{"formula": "greenockite (CdS)", "case": "biaxial ε_∥ = -2.4%, (11-20) plane", "xc": "LDA", "hole effective mass (harmonic mean over directions) [m_0]": 0.309, "strain-induced change in total energy [meV per atom]": 7.365, "average of the two in-plane principal stresses (tension taken as positive) [GPa]": -1.895, "lab value": "unstrained CdS (P63mc): hole mass = 0.8 m_e (300 K)"}